Calculations on AlAu2Cu9 (space group P-3m1) with PBEsol yield a volume of 12.6 Å^3/atom.

Calculations on Cs3PS3 (space group R3m) (uniaxial strain ε = +1.5% along [1-100]) with PBEsol yield a volume of 32.9 Å^3/atom.

Calculations on Sr2TeBr2 (space group P-3m1) with optB88-vdW yield a volume of 35.6 Å^3/atom.

Calculations on LaGe2NbO8 (space group I-4m2) with PBEsol yield a volume of 12.7 Å^3/atom.